First-principles data

Q: What does rev-vdW-DF2 give for CHCCCO* → CHCC* + CO* on Ir(100) (remark: not checked against measurements)?
A: The reaction energy for separately adsorbed reactants and products is -0.63 eV.

Task: estimate the rev-vdW-DF2 result for CHCCHCO* → CHCCH* + CO* on Rh(100) (remark: not checked against measurements).
Answer: reaction energy for separately adsorbed reactants and products -0.61 eV

Task: estimate the RPBE//rev-vdW-DF2 result for the reaction Hf(NH2)CpCl2* → Hf(NH2)Cl2* + (Cp)* on Hf/N-terminated HfN(100) (remark: this method puts whole depositions too far uphill).
Answer: reaction energy for separately adsorbed reactants and products 0.59 eV

Q: What does optB88-vdW//rev-vdW-DF2 give for the elementary step Al(Me-amd)(CH3)2* → Al(CH3)2* + Me-amd* on the Al/Ru-terminated RuAl (110) facet (Me-amd: N,N'-dimethylacetamidinate) (remark: this method puts whole depositions too far uphill)?
A: The reaction energy for separately adsorbed reactants and products is -0.07 eV.

Q: What does RPBE//r²SCAN+rVV10 give for the reaction O-H* + O-Ta(NtBu)(NEt2)2* → (O)2Ta(NtBu)(NEt2)* + HNEt2 (later ligand exchange; following O-H* + Ta(NtBu)(NEt2)3 → O-Ta(NtBu)(NEt2)2* + HNEt2; the grafted Ta is bonded to two O and one OH of the surface) on hydroxylated monoclinic HfO2 (001) with a bridging OH density of 7.6 nm⁻² (A_cell = 1.06 nm²) (remark: not checked against measurements)?
A: The reaction energy ΔE with the products at infinite separation is -0.67 eV, the reaction energy to separated products at the most favourable site found is -0.87 eV, the surface reaction energy before desorption of the gaseous product is -0.60 eV and the volatile by-product desorption energy is -0.07 eV.

Q: What does RPBE//rev-vdW-DF2 give for the elementary step MoOI2* + * → MoI2* + O* on Mo5Si3(110) with Si termination (remark: this method puts whole depositions too far uphill)?
A: The reaction energy for separately adsorbed reactants and products is -0.75 eV.

Q: What does optB88-vdW//rev-vdW-DF2 give for the reaction Al(CH3CH(CH2)CH3)2(Me-amd)* → Al(CH3CH(CH2)CH3)2* + Me-amd* on Al-terminated Ni2Al3(10-11) (Me-amd: N,N'-dimethylacetamidinate) (remark: this method puts whole depositions too far uphill)?
A: The reaction energy for separately adsorbed reactants and products is -0.19 eV.